Calculated properties

Q: What does OFR2 give for NbSSe<sub>5</sub>Sn<sub>2</sub> in P3m1, no. 156 (under 1.5 GPa)?
A: The density of states within about 0.2 eV of the Fermi level is 0.274 states/eV per atom.

Q: What does r²SCAN give for Cu<sub>2</sub>SiY in Cmcm, no. 63?
A: The density of states within about 0.2 eV of the Fermi level is 0.443 states/eV per atom.

Task: estimate the LDA result for AsSbSc in P4/nmm, no. 129 (remark: doubtful).
Answer: density of states within about 0.2 eV of the Fermi level 0.599 states/eV per atom

Task: estimate the LDA result for GaMgNi in I4mm, no. 107.
Answer: density of states within about 0.2 eV of the Fermi level 0.373 states/eV per atom and mean Fermi velocity 6.059 10⁵ m/s

Task: estimate the r²SCAN result for HfSe<sub>4</sub>Ta in P-3m1, no. 164 (+1.5% (0001) biaxial strain, out-of-plane dimension fixed).
Answer: density of states within about 0.2 eV of the Fermi level 0.403 states/eV per atom

Task: estimate the OFR2 result for HfWMn4 in F-43m (+3% uniaxial strain along [111]) (remark: doubtful: the average over energy may be far from the value at the Fermi level itself, and can even change the other way).
Answer: density of states within about 0.2 eV of the Fermi level 1.571 states/eV per atom

Task: estimate the LDA result for AsAu<sub>2</sub>Ca<sub>2</sub>Sb in P3m1, no. 156 (+3% (0001) biaxial strain, out-of-plane dimension fixed).
Answer: density of states within about 0.2 eV of the Fermi level 0.103 states/eV per atom

Task: estimate the HSE06 result for Co<sub>2</sub>CuIn<sub>4</sub> in C2/m, no. 12.
Answer: density of states within about 0.2 eV of the Fermi level 0.329 states/eV per atom, spin polarisation near the Fermi level -18.05 % and largest spin moment on one atom 1.834 μB

Q: What does optB88-vdW give for Ta2W2Cu in I4/mmm?
A: The density of states within about 0.2 eV of the Fermi level is 0.618 states/eV per atom.

Task: estimate the r²SCAN result for NaO<sub>4</sub>U in R-3m, no. 166.
Answer: density of states within about 0.2 eV of the Fermi level 0.370 states/eV per atom

Q: What does OFR2 give for Mo4Ge3Sn in Amm2 (at 1 GPa)?
A: The density of states within about 0.2 eV of the Fermi level is 0.776 states/eV per atom.

Task: estimate the PBEsol result for KPb<sub>2</sub>Rb<sub>3</sub>Sr<sub>2</sub> in Pm, no. 6.
Answer: density of states within about 0.2 eV of the Fermi level 0.618 states/eV per atom

Q: What does LDA give for H<sub>6</sub>NiRb<sub>3</sub> in Fm-3m, no. 225?
A: The density of states within about 0.2 eV of the Fermi level is 0.302 states/eV per atom, the shear modulus (Hill average) is 13.63 GPa, the Young's modulus (Hill average) is 34.55 GPa, the elastic constant C11 is 42.99 GPa, the elastic constant C12 is 15.64 GPa and the elastic constant C44 is 13.60 GPa.

Q: What does LDA give for γ-CMo?
A: The density of states within about 0.2 eV of the Fermi level is 0.209 states/eV per atom and the mean Fermi velocity is 5.793 10⁵ m/s.

Task: estimate the r²SCAN result for AgCu<sub>2</sub>Pd in P4/mmm, no. 123.
Answer: density of states within about 0.2 eV of the Fermi level 0.268 states/eV per atom, mean Fermi velocity 8.772 10⁵ m/s, shear modulus (Hill average) 44.88 GPa, Young's modulus (Hill average) 122.5 GPa, elastic constant C11 209.3 GPa and elastic constant C12 106.4 GPa

Q: What does r²SCAN give for Mg2IrZnO6 in R3?
A: The density of states within about 0.2 eV of the Fermi level is 0.717 states/eV per atom.

Task: estimate the rev-vdW-DF2 result for L12 YPd3 in Pm-3m.
Answer: density of states within about 0.2 eV of the Fermi level 0.516 states/eV per atom, mean Fermi velocity 4.374 10⁵ m/s, shear modulus (Hill average) 59.28 GPa, Young's modulus (Hill average) 155.4 GPa, elastic constant C11 193.0 GPa and elastic constant C12 109.0 GPa

Task: estimate the HSE12s result for Ga in R-3m, no. 166.
Answer: density of states within about 0.2 eV of the Fermi level 0.355 states/eV per atom

Task: estimate the MS-PBEl result for NbSn2S6 in C2/m.
Answer: density of states within about 0.2 eV of the Fermi level 0.205 states/eV per atom

Task: estimate the rev-vdW-DF2 result for InPtTi<sub>6</sub> in Pm-3, no. 200 (under 1.5 GPa).
Answer: density of states within about 0.2 eV of the Fermi level 1.224 states/eV per atom

Task: estimate the AM05 result for K<sub>3</sub>P<sub>2</sub>PbRb in R3m, no. 160.
Answer: density of states within about 0.2 eV of the Fermi level 1.044 states/eV per atom

Q: What does r²SCAN give for Co<sub>4</sub>MoPt in F-43m, no. 216 (+3% (001) biaxial strain) (remark: doubtful)?
A: The density of states within about 0.2 eV of the Fermi level is 1.046 states/eV per atom, the spin polarisation near the Fermi level is -44.56 %, the largest spin moment on one atom is 1.933 μB, the orbital moment of the most magnetic element is 0.067 μB, the energy relative to the unstrained cell is 20.84 meV/atom and the mean in-plane stress, positive in tension is 9.262 GPa.

Task: estimate the HSE06 result for Fe<sub>3</sub>RhTa<sub>4</sub> in P4/mmm, no. 123 (shear strain of +2.25% between the [100] and [001] directions).
Answer: density of states within about 0.2 eV of the Fermi level 0.624 states/eV per atom, spin polarisation near the Fermi level 37.50 % and largest spin moment on one atom 2.695 μB

Task: estimate the PBEsol result for Ni4InSn2Sb in Pmm2.
Answer: density of states within about 0.2 eV of the Fermi level 0.525 states/eV per atom